Computed values

1. Ba1 C2 Fe1 O6 [R-3]: r²SCAN density 4.19 g/cm³, energy above competing phases 29 meV/atom, cohesive energy 5.82 eV/atom